Simulation summary

| formula | symmetry | case | method | remark | result | experiment |
|---|---|---|---|---|---|---|
| Hg5SSe4 | I4/mmm | - | DFT-HSE06 | - | mean density of states in a window of roughly ±0.2 eV centred on EF 0.327 states/eV per atom | - |
| MgScTa | I4mm, No. 107 | - | DFT-HSE06 | - | mean density of states in a window of roughly ±0.2 eV centred on EF 0.356 states/eV per atom; average electron speed at the Fermi level 3.188 10⁵ m/s | - |
| CoNiCuAl3 | P3m1 | -1.6% biaxial strain in the (11-20) plane | MS-PBEl | - | mean density of states in a window of roughly ±0.2 eV centred on EF 0.410 states/eV per atom | - |
| Sn3C | P-3m1, No. 164 | - | DFT-HSE06 | - | mean density of states in a window of roughly ±0.2 eV centred on EF 0.312 states/eV per atom | - |
| Nb3W2Mo2 | R-3m, No. 166 | - | DFT-r2SCAN | - | mean density of states in a window of roughly ±0.2 eV centred on EF 0.513 states/eV per atom | - |
| Sc2Pd4ZnGa | P4/mmm, No. 123 | - | MS0 | - | mean density of states in a window of roughly ±0.2 eV centred on EF 0.496 states/eV per atom | - |
| Pd3Ir3GeSi2 | P-6, No. 174 | at the lattice parameters of Pd3Ni3GeSi2 | LAK | - | mean density of states in a window of roughly ±0.2 eV centred on EF 0.578 states/eV per atom | - |
| Mn2CoSi | F-43m, No. 216 | at the lattice parameters of Mn2RuSi | DFT-PBEsol | doubtful | mean density of states in a window of roughly ±0.2 eV centred on EF 0.791 states/eV per atom; average electron speed at the Fermi level 1.317 10⁵ m/s; degree of spin polarisation around EF 98.23 %; highest spin moment of any atom 2.731 μ_B | - |
| SnGe | P-6m2 | -1% uniaxial strain along [0001] | DFT (LDA) | - | mean density of states in a window of roughly ±0.2 eV centred on EF 0.050 states/eV per atom; strain energy 1.030 meV atom⁻¹; axial stress under uniaxial loading (tensile positive) -1.186 GPa | - |
| WC-type osmium monoboride | - | - | BLYP | - | mean density of states in a window of roughly ±0.2 eV centred on EF 0.298 states/eV per atom; average electron speed at the Fermi level 6.742 10⁵ m/s | - |
| Ta2Mo | C2/m | - | DFT (LDA) | - | mean density of states in a window of roughly ±0.2 eV centred on EF 0.869 states/eV per atom; average electron speed at the Fermi level 5.327 10⁵ m/s; direction-averaged ωp 7.508 eV; mean ρ0 × λ over crystal directions 6.347 10⁻¹⁶ Ω m² | - |
| Sc5Au | C2/m | - | DFT-r2SCAN | - | mean density of states in a window of roughly ±0.2 eV centred on EF 1.284 states/eV per atom | - |
| AgCu2Pt | P-6m2, No. 187 | - | TPSS | - | mean density of states in a window of roughly ±0.2 eV centred on EF 0.352 states/eV per atom; average electron speed at the Fermi level 8.748 10⁵ m/s | - |
| TaRh2B4 | Immm, No. 71 | - | SCAN+rVV10 | - | mean density of states in a window of roughly ±0.2 eV centred on EF 0.210 states/eV per atom | - |
| SrTiPt2Ga | I-4m2, No. 119 | biaxial ε∥ = -0.5%, (001) plane | r2SCAN-L | - | mean density of states in a window of roughly ±0.2 eV centred on EF 1.008 states/eV per atom; strain energy 0.517 meV atom⁻¹; average in-plane stress (σxx + σyy)/2 (tensile > 0) -0.543 GPa | - |
| L12 Fe3Pt | Pm-3m, No. 221 | biaxial ε∥ = +3%, (111) plane | r2SCAN+SOC | - | mean density of states in a window of roughly ±0.2 eV centred on EF 0.617 states/eV per atom; highest spin moment of any atom 3.068 μ_B; highest atom-resolved orbital moment mL in absolute value 0.080 μ_B | unstrained Fe3Pt (Cu3Au type, Pm-3m): ordered moment 2.7 μB (for Fe, 4.2 K, atomically ordered) |
| WH | P63/mmc | -4.5% biaxial strain in the (0001) plane, other dimensions held | DFT (LDA) | - | mean density of states in a window of roughly ±0.2 eV centred on EF 0.325 states/eV per atom; average electron speed at the Fermi level 5.275 10⁵ m/s; strain energy 92.60 meV atom⁻¹; average in-plane stress (σxx + σyy)/2 (tensile > 0) -43.06 GPa | - |
| CaCuF6 | R-3 | +1.6% biaxial strain in the (0001) plane, other dimensions held | WC | doubtful: the average over energy may be far from the value at the Fermi level itself, and can even change the other way | mean density of states in a window of roughly ±0.2 eV centred on EF 0.661 states/eV per atom | - |
| LiSrZnF6 | P312, No. 149 | biaxial ε∥ = +0.75%, (0001) plane | WC | - | mean density of states in a window of roughly ±0.2 eV centred on EF 1.066 states/eV per atom; strain energy 0.130 meV atom⁻¹; average in-plane stress (σxx + σyy)/2 (tensile > 0) 0.543 GPa | - |
| ZnFeSb | P4/nmm, No. 129 | at the lattice parameters of CuFeSb | DFT-PBEsol | - | mean density of states in a window of roughly ±0.2 eV centred on EF 0.925 states/eV per atom; degree of spin polarisation around EF -58.17 %; highest spin moment of any atom 0.478 μ_B | - |
| D03 trimanganese silicide | - | - | AM05+SOC | doubtful | mean density of states in a window of roughly ±0.2 eV centred on EF 1.040 states/eV per atom; highest spin moment of any atom 2.183 μ_B; highest atom-resolved orbital moment mL in absolute value 0.014 μ_B | ordered moment 1.7 μB (DO3, for Mn, B site, neutron diffraction) |
| Au2InSn3 | P-4m2, No. 115 | - | MS2 | - | mean density of states in a window of roughly ±0.2 eV centred on EF 0.348 states/eV per atom | - |
| RhCu4 | I4/mmm, No. 139 | - | DFT-r2SCAN | - | mean density of states in a window of roughly ±0.2 eV centred on EF 0.766 states/eV per atom; direction-averaged ωp 6.067 eV; free-carrier plasma energy in the ab plane 6.554 eV; ħω_p,c 4.954 eV; mean ρ0 × λ over crystal directions 7.253 10⁻¹⁶ Ω m²; ab-plane ρ × λ 6.206 10⁻¹⁶ Ω m² | - |
| ScMn2Si2 | I4/mmm, No. 139 | - | optB88-vdW+U | - | mean density of states in a window of roughly ±0.2 eV centred on EF 0.577 states/eV per atom; degree of spin polarisation around EF 16.63 %; highest spin moment of any atom 1.738 μ_B | - |
| ordered TaGe0.25Sn0.75 | P-43m, No. 215 | - | DFT-HSE06 | doubtful | mean density of states in a window of roughly ±0.2 eV centred on EF 0.551 states/eV per atom | - |
| MnNiPdSe6 | P312, No. 149 | - | r2SCAN+rVV10 | not the ground state | mean density of states in a window of roughly ±0.2 eV centred on EF 0.322 states/eV per atom; degree of spin polarisation around EF 22.53 %; highest spin moment of any atom 3.288 μ_B | - |
| RhAl3 | Cmcm, No. 63 | - | DFT-r2SCAN | - | mean density of states in a window of roughly ±0.2 eV centred on EF 0.240 states/eV per atom; relative total energy (P63/mmc phase taken as zero) 16.53 meV atom⁻¹ | - |
| Sn3Cu2In | P-6m2, No. 187 | at the lattice parameters of Ag3Cu2In | DFT-PBEsol | - | mean density of states in a window of roughly ±0.2 eV centred on EF 0.371 states/eV per atom; direction-averaged ωp 9.076 eV; free-carrier plasma energy in the ab plane 10.05 eV; ħω_p,c 6.714 eV; mean ρ0 × λ over crystal directions 7.657 10⁻¹⁶ Ω m²; ab-plane ρ × λ 6.765 10⁻¹⁶ Ω m² | - |
| TaVGa | Imma, No. 74 | biaxial ε∥ = -0.5%, (100) plane | DFT-HSE06 | - | mean density of states in a window of roughly ±0.2 eV centred on EF 0.483 states/eV per atom; strain energy 0.887 meV atom⁻¹; average in-plane stress (σxx + σyy)/2 (tensile > 0) -1.977 GPa | - |
| YLiGa | P63/mmc, No. 194 | at 4 GPa | LDA (VWN) | - | mean density of states in a window of roughly ±0.2 eV centred on EF 1.116 states/eV per atom | - |
| NiNbTe | P3m1, No. 156 | - | DFT-HSE06 | - | mean density of states in a window of roughly ±0.2 eV centred on EF 0.637 states/eV per atom; average electron speed at the Fermi level 3.778 10⁵ m/s | - |
| PtAg3 | P4/mmm | - | DFT-HSE06 | - | mean density of states in a window of roughly ±0.2 eV centred on EF 0.266 states/eV per atom; average electron speed at the Fermi level 12.20 10⁵ m/s | - |